Calculated properties

Q: What does a mean-field microkinetic model on optB88-vdW//rev-vdW-DF2 (worse than guessing on published processes) give for thermally activated ALD of MoSi2 on the silicon-terminated (10-11) plane of its hexagonal form, dosing MoCl4 and then SiH2I2 (doses: 10 Pa for 2 s then 100 Pa for 10 s, with 5 s purges) (remark: this model missed its lab check; some by-products' volatility is assumed; saturation is unsure, as dense layers rebuild the surface; self-limited growth, off the film's composition)?
A: The net GPC (Mo, 200 °C) is 0.23 atoms/nm² and the net GPC (Si, 200 °C) is 0.079 atoms/nm².

Task: estimate the result of a mean-field microkinetic model on RPBE//rev-vdW-DF2 (worse than guessing on published processes) for AB-type thermal ALD of Mo on the Mo(111) surface (A = MoO2(acac)2, B = SiH4) (doses: 10 Pa for 2 s then 100 Pa for 10 s, with 5 s purges, acac: acetylacetonate) (remark: this model missed its lab check; the precursor already loosens a ligand as it lands; the model has no sink for the precursor's carbon, so any that stays limits growth; no growth of Mo, with solid MoSi2 favoured; that may be false, as this functional puts deposition too far uphill; not yet steady).
Answer: net GPC (Mo, 300 °C) 0.010 atoms/nm²

Q: What does a mean-field microkinetic model on optB88-vdW//rev-vdW-DF2 (worse than guessing on published processes) give for Mo2N thermal ALD using MoCl5 first, NH3 second and H2 third, on the Mo/N-terminated β-Mo2N(001) substrate (doses: 10 Pa for 2 s then 100 Pa for 10 s then 100 Pa for 10 s, with 5 s purges) (remark: this model missed its lab check; the model lacks some of a nitride's states, so a lack of growth may be false; saturation is unsure, as dense layers rebuild the surface; no growth of Mo2N; that may be false, as this functional puts deposition too far uphill)?
A: The net GPC (Mo, 100 °C) is 0.00 atoms/nm², the net GPC (N, 100 °C) is 0.00 atoms/nm², the net GPC (Mo, 200 °C) is 0.00 atoms/nm², the net GPC (N, 200 °C) is 0.00 atoms/nm², the net GPC (Mo, 300 °C) is 0.00 atoms/nm² and the net GPC (N, 300 °C) is 0.00 atoms/nm².

Task: estimate the result of a mean-field microkinetic model on r2SCAN+rVV10//rev-vdW-DF2 (worse than guessing on published processes) for thermal ALD of Mo5Si3 on Si-terminated Mo5Si3(110) from MoCl5, then SiH2Cl2 (doses: 10 Pa for 2 s then 100 Pa for 10 s, with 5 s purges) (remark: this model missed its lab check; some by-products' volatility is assumed; no growth of Mo5Si3; that may be false, as this functional puts deposition too far uphill).
Answer: net GPC (Mo, 100 °C) 0.00 atoms/nm², net GPC (Si, 100 °C) 0.00 atoms/nm², net GPC (Mo, 200 °C) 0.00 atoms/nm² and net GPC (Si, 200 °C) 0.00 atoms/nm²